DFT results

TcRu$_{2}$RhB$_{6}$ in P3m1 / r2SCAN / ΔH$_{f}$ -0.33 eV per atom
LiAl(CN$_{2}$)$_{2}$ in I$\bar{4}$2d / r2SCAN+D4 / lowest optical phonon frequency 39 cm⁻¹ / ω$_{max}$(Γ) with LO–TO splitting 2322 cm⁻¹ / combined spectral width of the hyperbolic regions 347 cm⁻¹ / lowest polar phonon frequency 216 cm⁻¹
ThPd$_{5}$ in P6/mmm / r2SCAN / ΔH$_{f}$ -0.62 eV per atom
SrGeN2 in I-42d / r2SCAN / ρ$_{calc}$ 5.45 g/cc / energy relative to competing phases 23 meV/atom / cohesive energy E$_{c}$ 4.52 eV per atom
CsAuCd$_{4}$As$_{2}$ in R$\bar{3}$m / PBEsol / electron-phonon resistivity at 300 K along the direction of highest conductivity 10.71 uOhm cm / resistivity anisotropy ρ$_{max}$/ρ$_{min}$ 51.60 / electrical resistivity of a square nanowire 8 nm wide at 300 K 28.1 uOhm cm
Sr$_{4}$SbAsO in I4mm / r2SCAN+rVV10 / volume 28.9 A^3/atom
LiZn$_{2}$GaO$_{4}$ in Pc / r2SCAN / electron effective mass 0.32 m_e
LiBePO4 in P6422 / r2SCAN+rVV10 / ΔH$_{f}$ -2.70 eV per atom
arsenopyrite-type RuSbTe / r2SCAN+rVV10 / net magnetic moment μ 0.00 μ_B/atom
ErGa3 in Pm-3m / r2SCAN / r2SCAN full-QHA average linear CTE at 300 K 20.4 ppm/K / degree of cancellation of the positive thermal expansivity contribution by negative-γ phonon modes at T = 300 K (r2SCAN meta-GGA) 0.0 % / (∂T/∂P)_S at 300 K (r2SCAN) 7.4 K/GPa
Na3TbTl4 in R32 / r2SCAN / volume 26.2 A^3/atom
BaPtZn$_{2}$ in Cmcm / r2SCAN / resistivity ρ at 300 K 31.8 uOhm cm